Simulation summary

Crystal & Space group & System & Method & Substitutional energy [eV] \\
\hline
Co9MoTa2 & P4/mmm, No. 123 & point defect Cu_Co (site 3 of 4), 1 in 36 & HSE06 & 0.21 \\